First-principles data

[ωB97X-D3(BJ)] silylation intermediate (PtCl2(CO)2 + SiHCl3 → Pt(SiCl3)Cl(CO)2 + HCl, gas phase), on the singlet surface, with no reacting bonds present except the existing Pt–Cl and the new Pt–Si: platinum–chlorine distance for the bond that the reaction cleaves = 2.30 Å, Pt-Cl MBO (bond broken on reaction) = 0.77, hydrogen–silicon distance for the bond that the reaction cleaves = 2.64 Å, H-Si MBO (bond broken on reaction) = 0.05, d(Pt–Si) for the bond formed by the reaction = 2.33 Å, MBO(Pt–Si) for the bond formed during the reaction = 0.78
[ωB97X-D3(BJ)] the transition state of the gas-phase protolysis PtHCl(CO)2 + H2 → PtH2(CO)2 + HCl, singlet path: bond-breaking Pt···Cl distance = 2.71 Å, Mayer bond order of the breaking Pt–Cl bond = 0.33, r_H–H (bond being broken) = 0.95 Å, MBO of the breaking H–H bond = 0.43, length of the developing platinum–hydrogen bond = 1.77 Å, Pt–H Mayer bond order (forming bond) = 0.45